Task: estimate the ωB97X-D3(BJ) result for the reactant complex (RC) of the protolysis Ga(CH3)3(g) + PH3(g) → Ga(CH3)2(PH2)(g) + CH4(g) (calculated as a singlet).
Answer: entropy with respect to the infinitely separated reactants (298 K, 1 bar) -138.8 J/(mol K) and Hirshfeld charge of the first reactant fragment -0.24 e

Q: What does HSE06 on r²SCAN geometries give for an O atom (bonded to 1 Ga and 2 Zn; to 1 Ga and 3 Zn without the defect; 3.13 Å from the defect) at interstitial H (charge +1; as a hydroxyl; nearest metals Zn at 2.3 Å, Zn at 2.4 Å, Zn at 2.5 Å, Zn at 2.6 Å and In at 2.8 Å) in amorphous In-Ga-Zn oxide (In:Ga:Zn = 1:3:6) (remark: such values missed their lab check; a learned potential made the glass; includes a lasting rearrangement of the glass; the sign means little, as η is near 1)?
A: The ¹⁷O QCC (C_Q) is 4.74 MHz.

Task: estimate the r²SCAN result for a free-standing (110) nanofilm (thickness 0.63 nm) of tantalum carbide (Fm-3m) (number of atomic layers N = 4) (remark: not checked against measurements).
Answer: formation energy per atom relative to the parent bulk crystal at 0 K 0.753 eV atom⁻¹ and (E − E_bulk)/A at 0 K (A the nominal surface area) 3.42 J/m²

Task: estimate the HSE06 ΔSCF on r²SCAN+rVV10 geometries result for a Si atom (bonded to 4 Cl, and to O of the surface) of intact adsorbed SiCl4 on anatase TiO2(001) hydroxylated to 4.7 terminal OH groups/nm² (adsorbed at a surface density of 0.78 × 10¹⁴ per cm²) (remark: not checked against measurements; the real surface's full reconstruction is left out).
Answer: Si 2p3/2 BE shift from Si with 4 bonded Cl neighbors in SiCl4 vapor -1.32 eV

Q: What does TASK give for an O vacancy with added S near the interface of amorphous HfO2 on amorphous In2O3 (6.5 Å into the amorphous In2O3 from interface 1) (remark: one site in one model; one charge is only metastable; the glass itself may hold the carrier; the same calculation in HSE06 missed its lab check)?
A: The Fermi level above the amorphous In2O3 VBM at which charge states +1 and 0 have equal formation energy is -0.13 eV.

Q: What does HISS give for a Sr_Ga center in β-gallium oxide (6-fold O-coordinated Ga site, mean distance 2.00 Å, total magnetic moment 2 μB for q = +1 and 1 μB for q = 0, metastable configuration for q = 0) (remark: the same atoms are lower as another defect; such values missed their lab check)?
A: The vertical transition energy for radiative electron capture, initial charge state +1 is 2.73 eV.

Task: estimate the r²SCAN+rVV10 result for the reaction O-AlMe2* + H2O2 → O-AlMe(OOH)* + CH4 (co-reactant's ligand exchange; following O-H* + AlMe3 → O-AlMe2* + CH4; the grafted Al is bonded to one O and one OH of the surface) on (101)-oriented alpha-cristobalite SiO2 with a silanol number of 4.9 OH/nm2 (all single silanols) (simulation cell of area 1.63 nm²) (remark: this method missed its lab check on barriers).
Answer: activation energy E_a measured from the adsorbed state 0.76 eV, barrier height measured from the separated reactants -0.14 eV and reverse activation energy relative to the adsorbed products 1.02 eV

Q: What does HSE06 on r²SCAN geometries give for an O atom (bonded to 3 Ga; 2.95 Å from the defect) at an O vacancy with two H 4.2 and 7.2 Å away (charge +2; as one H on metal and a hydroxyl; the missing O was bonded to 3 Ga; the metals nearest to the vacant site are Ga at 1.9 Å, Ga at 2.2 Å, Ga at 2.3 Å, Ga at 3.0 Å and Ga at 3.0 Å) in amorphous In-Ga oxide (In:Ga = 1:5) (remark: such values missed their lab check; a learned potential made the glass)?
A: The ¹⁷O QCC (C_Q) is 7.29 MHz.

Q: What does r²SCAN with semicore states give for an O atom (bonded to 2 In and 1 Zn at 1.89 to 2.07 Å) in amorphous In-Ga-Zn-O (In:Ga:Zn = 3:2:1) (defect-free, melt-quenched sample 8) (remark: such values missed their lab check; a learned potential made the glass)?
A: The ¹⁷O QCC (C_Q) is 4.18 MHz.

Task: estimate the r²SCAN+rVV10//rev-vdW-DF2 result for CH2CH2OH adsorbed on Mo(110) precovered with 10.7 CO per nm² (1.12 nm² cell) (remark: the same calculation in rev-vdW-DF2 missed its lab check on clean surfaces).
Answer: formation energy taking CH4(g), H2O(g) and H2(g) as reference states 1.82 eV and change in adsorption energy relative to the clean surface (positive = weaker binding) 0.91 eV

Q: What does r²SCAN give for a Ga atom (bonded to 4 O; to 5 O without the defect; 2.43 Å from the defect) at an O vacancy (charge +2; the missing O was bonded to 2 Ga and 1 Zn; nearest metals Zn at 2.1 Å, Ga at 2.4 Å, Zn at 2.9 Å, Ga at 2.9 Å and In at 3.1 Å) in amorphous InGaZnO4 (remark: not checked against measurements; a learned potential made the glass; without the cell's charged background, about 0.2 eV higher per unit of positive charge; with the core hole its sign may differ)?
A: The initial-state ΔBE(Ga 1s) vs. the Ga mean in the defect-free film is 0.24 eV and the defect-induced initial-state shift in the Ga 1s binding energy of the same atom is 0.14 eV.

Task: estimate the harmonic transition-state theory on RPBE//rev-vdW-DF2 result for Hf(CH3O)* + H* -> Hf* + CH3OH* on HfN(100) (Hf/N termination) (remark: the saddle is only one stage's, and another may be higher; DFT didn't follow the whole path).
Answer: log10 of the forward reaction rate per site in s⁻¹ at unit coverages and 200 °C -16.3, log10 of the forward reaction rate per site in s⁻¹ at unit coverages and 300 °C -11.2, log10 of the forward reaction rate per site in s⁻¹ at unit coverages and 400 °C -7.7 and 300 °C reverse rate constant per site at unit coverages, log10(k/s⁻¹) 9.0